Simulation summary

At the r²SCAN level, monazite-type anhydrous calcium sulfate (P2_1/c, no. 14) shows a rms displacement along one axis at 298 K (Ca) of 0.093 Å, a rms displacement along one axis at 298 K (S) of 0.077 Å and a rms displacement along one axis at 298 K (O) of 0.106 Å.
According to r2SCAN+rVV10, trigonal GeSiTe3 (P-31m, no. 162) has a rms displacement along one axis at 298 K (Ge) of 0.135 Å, a rms displacement along one axis at 298 K (Si) of 0.115 Å and a rms displacement along one axis at 298 K (Te) of 0.120 Å.
According to r²SCAN, tetragonal LaCdSbO (P4/nmm, no. 129) has a rms displacement along one axis at 298 K (La) of 0.089 Å, a rms displacement along one axis at 298 K (Cd) of 0.120 Å, a rms displacement along one axis at 298 K (Sb) of 0.106 Å and a rms displacement along one axis at 298 K (O) of 0.095 Å.
At the r²SCAN level, monoclinic IrPTe (P2_1/c, no. 14) shows a rms displacement along one axis at 298 K (Ir) of 0.052 Å, a rms displacement along one axis at 298 K (P) of 0.059 Å and a rms displacement along one axis at 298 K (Te) of 0.057 Å.
At the r²SCAN level, monoclinic CaLa2F8 (C2/m, no. 12) shows a rms displacement along one axis at 298 K (Ca) of 0.089 Å, a rms displacement along one axis at 298 K (La) of 0.079 Å and a rms displacement along one axis at 298 K (F) of 0.110 Å.
At the r2SCAN+rVV10 level, orthorhombic Sb4Se3S3 (Pmc2_1, no. 26) shows a rms displacement along one axis at 298 K (Sb) of 0.131 Å, a rms displacement along one axis at 298 K (Se) of 0.114 Å and a rms displacement along one axis at 298 K (S) of 0.118 Å.
At the r²SCAN level, monoclinic RhSbP (P2_1/c, no. 14) shows a rms displacement along one axis at 298 K (Rh) of 0.055 Å, a rms displacement along one axis at 298 K (Sb) of 0.062 Å and a rms displacement along one axis at 298 K (P) of 0.065 Å.
At the r²SCAN level, rhombohedral TaVC2 (R-3m, no. 166) shows a rms displacement along one axis at 298 K (Ta) of 0.050 Å, a rms displacement along one axis at 298 K (V) of 0.061 Å and a rms displacement along one axis at 298 K (C) of 0.056 Å.
According to r2SCAN+U, monoclinic Zn2NiSeO6 (C2/c, no. 15) has a rms displacement along one axis at 298 K (Zn) of 0.079 Å, a rms displacement along one axis at 298 K (Ni) of 0.068 Å, a rms displacement along one axis at 298 K (Se) of 0.058 Å and a rms displacement along one axis at 298 K (O) of 0.079 Å.
According to r²SCAN, monoclinic FeAsP (P2_1/c, no. 14) has a rms displacement along one axis at 298 K (Fe) of 0.050 Å, a rms displacement along one axis at 298 K (As) of 0.056 Å and a rms displacement along one axis at 298 K (P) of 0.058 Å.
At the r²SCAN level, Heusler YAu2In shows a rms displacement along one axis at 298 K (Y) of 0.112 Å, a rms displacement along one axis at 298 K (Au) of 0.142 Å and a rms displacement along one axis at 298 K (In) of 0.105 Å.
According to r²SCAN, cubic MnRh2S4 (Fd-3m, no. 227) has a rms displacement along one axis at 298 K (Mn) of 0.086 Å, a rms displacement along one axis at 298 K (Rh) of 0.066 Å and a rms displacement along one axis at 298 K (S) of 0.076 Å.